DFT results

Formula, Symmetry, experiment, Functional, Computed band gap [eV]
Rb₂GeTeO₆, R3, -, r2SCAN+rVV10, 3.5
Ba₂Ru₇O₁₈, P1̄, -, HSE, 1.1
GdCuO3, Pnma, -, HSE, 1.6
gallium arsenate, C222₁, -, HSE, 5.4
SrGa₄O₇, C2/c, -, HSE, 4.3
tin tungstate, Pnna, "band gap 1.7 eV (α (orthorhombic), indirect, approximate)", HSE, 2.1
Ba₄ZrTi₃O₁₂, I4mm, -, r²SCAN, 2.5
SrV₄O₁₀, P1̄, -, r2SCAN+U, 1.2